Calculated properties

Task: estimate the PBE+D3(BJ) result for neutral antisite S on the Se sublattice (S_Se) (site 1 of 3) in In₄Se₃S (P3m1, #156) (calculated in a cell of 32 atoms).
Answer: average outward movement of the atoms coordinating the defect site -0.034 Å and maximum change in position of a host atom 0.034 Å

Task: estimate the GGA-PBE result for a neutral missing Ni atom (V_Ni) in CoNiAl₂ (P4/mmm, #123) (calculated in a cell of 32 atoms).
Answer: average outward movement of the atoms coordinating the defect site -0.051 Å and maximum change in position of a host atom 0.051 Å

Task: estimate the r²SCAN result for a neutral Si vacancy (site 1 of 2) in SnSi3O8 (Cmmm) (24-atom cell).
Answer: average outward movement of the atoms coordinating the defect site 0.155 Å and maximum change in position of a host atom 0.263 Å

Q: What does GGA-PBEsol give for a neutral missing Ta atom (V_Ta) in TiTa₂Nb₂N₅ (I4/mmm, #139) (calculated in a cell of 50 atoms)?
A: The average outward movement of the atoms coordinating the defect site is 0.002 Å and the maximum change in position of a host atom is 0.141 Å.

Q: What does GGA-PBE give for a neutral missing O atom (V_O) in Al₃GaO₆ (R3̄, #148) (calculated in a cell of 40 atoms)?
A: The average outward movement of the atoms coordinating the defect site is -0.088 Å and the maximum change in position of a host atom is 0.907 Å.

Task: estimate the r²SCAN result for a neutral C vacancy (5-fold site) in ScAl3C3 (P63/mmc) (42-atom cell).
Answer: average outward movement of the atoms coordinating the defect site 0.012 Å and maximum change in position of a host atom 0.107 Å

Q: What does GGA-PBEsol give for a neutral Si vacancy (site 2 of 2) in SiCO4 (P2) (36-atom cell)?
A: The average outward movement of the atoms coordinating the defect site is -0.128 Å and the maximum change in position of a host atom is 0.362 Å.

Q: What does GGA-PBEsol give for neutral antisite Hf on the Ni sublattice (Hf_Ni) (16-fold site) in AuBe5-type HfNi₅ (calculated in a cell of 24 atoms)?
A: The average outward movement of the atoms coordinating the defect site is 0.031 Å and the maximum change in position of a host atom is 0.149 Å.

Q: What does GGA-PBE give for a neutral missing Sc atom (V_Sc) in ScCu₂AlO₄ (P2/m, #10) (calculated in a cell of 32 atoms)?
A: The average outward movement of the atoms coordinating the defect site is 0.162 Å and the maximum change in position of a host atom is 0.222 Å.

Q: What does PBE+D3(BJ) give for neutral antisite Te on the Se sublattice (Te_Se) (next to 3 Mo) in WMoSe₂Te₂ (P3m1, #156) (calculated in a cell of 24 atoms)?
A: The average outward movement of the atoms coordinating the defect site is 0.052 Å and the maximum change in position of a host atom is 0.053 Å.

Task: estimate the r²SCAN result for a neutral missing O atom (V_O) (next to 2 Ga and 1 In) in InGaAl₂O₆ (P1, #1) (calculated in a cell of 30 atoms).
Answer: average outward movement of the atoms coordinating the defect site -0.125 Å and maximum change in position of a host atom 0.533 Å

Task: estimate the GGA-PBE result for a neutral missing Mg atom (V_Mg) in wurtzite magnesium monoxide (P6₃mc, #186) (calculated in a cell of 36 atoms).
Answer: average outward movement of the atoms coordinating the defect site 0.248 Å and maximum change in position of a host atom 0.316 Å